Calculated properties

| Compound | Space group | Functional | Density of states within about 0.2 eV of the Fermi level [states/eV per atom] | Mean Fermi velocity [10⁵ m/s] | Drude plasma energy (mean over directions) [eV] | Drude plasma energy (in the basal plane) [eV] | Drude plasma energy (along c) [eV] | Resistivity times mean free path, ρλ (mean over directions) [10⁻¹⁶ Ω m²] |
|---|---|---|---|---|---|---|---|---|
| AuMoV2 | #123 | r2SCAN meta-GGA | 1.072 | 2.733 | 4.491 | 4.468 | 4.537 | 8.274 |